PBEsol + non-self-consistent spin-orbit coupling on rescaled r2SCAN geometries gives a free-standing 0.21 nm thick (11-20) film of Al3Ir [P63/mmc] (1 atomic layer, 300 K, current along [1-100]) (remark: not checked against measurements; partly reconstructed from the ideal cut) a width-normalized ballistic conductance of 2.51 G₀/nm, a ballistic conductance per unit cross-sectional area of 0.910 ×10¹⁵ S/m², a ballistic G/A as a fraction of the bulk value of 3.49 and a σ/σ_bulk in the constant relaxation time approximation with τ = τ_bulk of 2.89.

RPBE on rescaled r2SCAN geometries predicts that a free-standing 0.66 nm thick (101) film of Al3Ru2 [I4/mmm] (11 atomic planes thick, aluminum outermost on each side, initially 0.58 Å from the aluminum plane beneath, conduction along [1-1-1] at 300 K) (remark: not checked against measurements) has a ballistic Landauer conductance per unit width at μ − EF = -0.2 eV of 3.66 G₀/nm, a ballistic Landauer conductance per unit width at μ − EF = -0.1 eV of 3.46 G₀/nm, a ballistic Landauer conductance per unit width at μ − EF = +0.1 eV of 2.92 G₀/nm and a ballistic Landauer conductance per unit width at μ − EF = +0.2 eV of 2.75 G₀/nm.

PBEsol on rescaled r2SCAN geometries predicts that a free-standing 1.13 nm thick (112) film of niobium monoarsenide [I4_1md] (thickness: 10 atomic layers, non-equivalent faces, top termination: Nb, top-side adsorbate: F (ordered, 3.2 atoms/nm²), T = 300 K, J ∥ [1-10]) (remark: not checked against measurements; functionals differ widely on its moments) has a ballistic Landauer conductance per unit width at μ − EF = -0.2 eV of 2.11 G₀/nm, a ballistic Landauer conductance per unit width at μ − EF = -0.1 eV of 2.80 G₀/nm, a ballistic Landauer conductance per unit width at μ − EF = +0.1 eV of 3.46 G₀/nm and a ballistic Landauer conductance per unit width at μ − EF = +0.2 eV of 3.39 G₀/nm.

PBEsol + non-self-consistent spin-orbit coupling on rescaled r2SCAN geometries predicts that a free-standing 0.65 nm thick (11-20) film of MoP [P-6m2] (4 atomic layers, with 5.6 O atoms/nm² adsorbed in an ordered layer on the top face, 300 K, current along [0001]) (remark: not checked against measurements; a lower magnetic state may have been missed; functionals differ widely on its moments) has a ballistic Landauer conductance per unit width at μ − EF = -0.2 eV of 4.69 G₀/nm, a ballistic Landauer conductance per unit width at μ − EF = -0.1 eV of 4.39 G₀/nm, a ballistic Landauer conductance per unit width at μ − EF = +0.1 eV of 4.15 G₀/nm and a ballistic Landauer conductance per unit width at μ − EF = +0.2 eV of 4.76 G₀/nm.